First-principles data

NaLiH₂S₂ in C2, I incorporated on the S sublattice, substitution level 1/8 / DFT (PBEsol) (remark: doubtful) / calculated maximum bandgap in the neighbourhood of the Fermi energy 1.522 eV
NiIn2GeO6 in R3, Fe substituting for Ge, 1 in 4 / HSE06 hybrid DFT / calculated maximum bandgap in the neighbourhood of the Fermi energy 2.045 eV / calculated gap between the highest occupied and lowest unoccupied levels 0.000 eV / net magnetic moment of the simulation cell (spin only) 12 Bohr magnetons / max. atomic spin moment ms 3.948 Bohr magnetons
MgCdZn₂O₄ in I4̄ / HISS / calculated maximum bandgap in the neighbourhood of the Fermi energy 3.387 eV / calculated gap between the highest occupied and lowest unoccupied levels 3.387 eV
BeZn₆S₄Te₃ in Cm / r2SCAN meta-GGA / calculated maximum bandgap in the neighbourhood of the Fermi energy 1.526 eV / calculated gap between the highest occupied and lowest unoccupied levels 1.526 eV